{"formula": "intermetallic Zr6AuBi", "sg": "Pm-3", "case": "(100) surface, top layer Zr2Bi, then Zr", "xc": "r2SCAN", "WF [eV]": 3.59}
{"formula": "lanthanum sulfide LaS2", "sg": "Pnma", "case": "(010) surface, top layer S, then La, from the bulk band edges", "xc": "HSE06", "ionization energy [eV]": 5.97}